DFT results

C6H4O4S2 (P1, #1) was studied in r2SCAN+D4, where its volume equals 12 Å³/atom.
VBr2Cl (Fddd, #70) was studied in r2SCAN+U+rVV10, where its volume equals 26 Å³/atom.
Within DFT-r2SCAN, RaMnAs2 (radium manganese arsenide) (Pmm2, #25) is found to have a volume of 27 Å³/atom.
TiMn4Ga2Sn (I4/mmm) was studied in r2SCAN+rVV10, where its density equals 7.13 g/cm³, its cohesive energy equals 3.73 eV/atom and its states at Fermi level equals 0.22 per eV per atom.
Ba2CuSbO6 (Fm-3m, #225) was studied in DFT-HSE06, where its band gap by HSE06 equals 0.76 eV.
Within DFT-r2SCAN, Zr2V3Si3B (Cmcm) is found to have a calculated band gap of 0.0 eV.
SbAsP2Se6 (P1, #1) (no spin) was studied in vdW-DF-cx, where its calculated least direct gap equals 0.52 eV.
Within DFT-r2SCAN, Na2OsTaO6 (C2/m) is found to have a net moment of 0.0 μB/atom.
NaCoAlF6 (sodium cobalt aluminum fluoride) (R3, #146) was studied in PBEsol+U+V, where its d share of the valence-band top by PBEsol+U+V equals 43 %, its mean U by linear response equals 7.44 eV and its mean V to the ligands by linear response equals 1.28 eV.
YPt4Al4 intermetallic (P6_3/mmc, #194) was studied in DFT-PBEsol, where its volume equals 17 Å³/atom.
Within r2SCAN+rVV10, Cs2CdMn2S4 (cesium cadmium manganese sulfide) (P4_2/nnm, #134) is found to have a net moment of 0.0 μB/atom.
LiMnFeO4 (lithium manganese iron oxide) (Cc, #9) was studied in r2SCAN+U, where its energy of formation equals -1.9 eV/atom.
Within r2SCAN+U+rVV10, TiVMo2O6 (R3) is found to have an energy of formation of -2.4 eV/atom.
Within DFT-r2SCAN, magnesium metasilicate perovskite is found to have an energy of formation of -2.9 eV/atom. Experimentally, MgSiO3 (Pnma) has a formation enthalpy of -1450 kJ/mol (perovskite, 298 K).
Lu2TlPb2 intermetallic (I4/mmm, #139) (no spin) was studied in DFT-r2SCAN, where its volume equals 28 Å³/atom.
Within DFT-HSE06, Na2MgSe2 (sodium magnesium selenide) (C2/m, #12) is found to have a volume of 26 Å³/atom.
Within r2SCAN+U, Ba3NiO4 (P4/mbm) is found to have an energy of formation of -2.2 eV/atom.
UVN2 (uranium vanadium nitride) (Pnma, #62) was studied in DFT-r2SCAN, where its density equals 11.44 g/cm³, its energy above competing phases equals -30 meV/atom, its cohesive energy equals 6.41 eV/atom and its states at Fermi level equals 0.62 per eV per atom.
MgNiMnF6 (magnesium nickel manganese fluoride) (P4_2nm, #102) was studied in r2SCAN+U, where its energy of formation equals -3.0 eV/atom.
KTlCl4 (potassium thallium chloride) (I4_1/a, #88) was studied in DFT-r2SCAN, where its energy of formation equals -1.4 eV/atom.
GaAl3N4 (gallium aluminum nitride) (P3m1, #156) was studied in DFT-r2SCAN, where its net moment equals 0.0 μB/atom.
Within DFT-HSE06, mercury selenide (Pnma, #62) is found to have a calculated band gap of 1.6 eV. Experiment gives HgSe (F-43m) a band gap of 0.0 eV (zero-gap material).
monoclinic β-molybdenum trioxide was studied in DFT-r2SCAN, where its energy of formation equals -2.1 eV/atom. Measurements on MoO3 (orthorhombic, Pnma) find a formation enthalpy of -745 kJ/mol (298 K).
SrZnIn intermetallic (P6_3/mmc, #194) was studied in DFT-r2SCAN, where its density equals 5.39 g/cm³, its energy above competing phases equals 30 meV/atom, its cohesive energy equals 2.31 eV/atom and its states at Fermi level equals 0.51 per eV per atom.